amorphous In-Ga-Zn oxide (In:Ga:Zn = 5:1:3), 24 Zn atoms, defect-free, quenched sample 4; LAK on r2SCAN geometries (remark: such values missed their lab check; a learned potential made the glass); avg. ⁶⁷Zn QCC magnitude (C_Q, all sites) 22.3 MHz; average absolute ⁶⁷Zn NQCC (C_Q) across the 21 sites bonded to 4 O atoms 22.2 MHz; average absolute ⁶⁷Zn NQCC (C_Q) across the 3 sites bonded to 5 O atoms 23.5 MHz
non-crystalline In–Ga–Zn oxide with [In]:[Ga]:[Zn] = 3:1:2, 24 Zn atoms, defect-free quenched configuration #5; LAK on r2SCAN geometries (remark: such values missed their lab check; a learned potential made the glass); avg. ⁶⁷Zn QCC magnitude (C_Q, all sites) 19.8 MHz; average absolute ⁶⁷Zn NQCC (C_Q) across the 20 sites bonded to 4 O atoms 21.3 MHz; average absolute ⁶⁷Zn NQCC (C_Q) across the 3 sites bonded to 5 O atoms 11.6 MHz
low-density a-InGaZnO₄ model with ρ = 5.24 g·cm⁻³, 24 Zn atoms, defect-free quenched configuration #2; HSE06 on r2SCAN geometries (remark: such values missed their lab check; a learned potential made the glass); avg. ⁶⁷Zn QCC magnitude (C_Q, all sites) 25.5 MHz; average absolute ⁶⁷Zn NQCC (C_Q) across the 17 sites bonded to 4 O atoms 26.6 MHz; average absolute ⁶⁷Zn NQCC (C_Q) across the 7 sites bonded to 5 O atoms 22.7 MHz
non-crystalline In–Ga–Zn oxide with [In]:[Ga]:[Zn] = 10:1:1, 6 Zn atoms, defect-free quenched configuration #1; HSE06 on r2SCAN geometries (remark: such values missed their lab check; a learned potential made the glass); avg. ⁶⁷Zn QCC magnitude (C_Q, all sites) 26.6 MHz; average absolute ⁶⁷Zn NQCC (C_Q) across the 4 sites bonded to 4 O atoms 29.8 MHz
amorphous In-Ga-Zn oxide (In:Ga:Zn = 1:1:4), 48 Zn atoms, defect-free, quenched sample 3; LAK on r2SCAN geometries (remark: such values missed their lab check; a learned potential made the glass); avg. ⁶⁷Zn QCC magnitude (C_Q, all sites) 18.6 MHz; average absolute ⁶⁷Zn NQCC (C_Q) across the 40 sites bonded to 4 O atoms 18.8 MHz; average absolute ⁶⁷Zn NQCC (C_Q) across the 7 sites bonded to 5 O atoms 17.8 MHz
amorphous In-Ga-Zn oxide (In:Ga:Zn = 2:3:1), 12 Zn atoms, defect-free, quenched sample 2; LAK on r2SCAN geometries (remark: such values missed their lab check; a learned potential made the glass); avg. ⁶⁷Zn QCC magnitude (C_Q, all sites) 22.1 MHz; average absolute ⁶⁷Zn NQCC (C_Q) across the 9 sites bonded to 4 O atoms 20.7 MHz; average absolute ⁶⁷Zn NQCC (C_Q) across the 3 sites bonded to 5 O atoms 26.4 MHz